Simulation summary

CoRuAsO6 (P-31c) was studied in r2SCAN+U shifted to the HSE06 gap, where its n_o(589 nm) equals 3.34 and its n_c(589 nm) equals 2.76.
Within r2SCAN shifted to the HSE06 gap, Dy6IrO12 (R-3) is found to have a n_o(589 nm) of 2.55 and a n_c(589 nm) of 2.61.